First-principles data

With transition-state theory on optB88-vdW//r2SCAN+rVV10 (no better than guessing on published processes), we obtain for the initial uptake of bis(ethylcyclopentadienyl)ruthenium after the inhibitor acetylacetone (enol) (100 Pa; a full layer wherever it stays) on bare Ru(0001) surface against a hydroxylated ZrO2(-111) surface of the monoclinic phase, with 4.5 bridging OH per nm² (precursor gas at 10 Pa) (remark: r2SCAN+rVV10 missed its lab check on sticking probabilities; first steps on ideal surfaces, not a film's selectivity; this approach missed its lab check on selectivity; uptake on Ru(0001) is rough; uptake on ZrO2 may be too low) a log10 of the uptake rate on Ru(0001) over that on ZrO2 (150 °C) of 57.7, a log10 of the uptake rate on Ru(0001) over that on ZrO2 (250 °C) of 46.7 and a log10 of the uptake rate on Ru(0001) over that on ZrO2 (350 °C) of 39.3.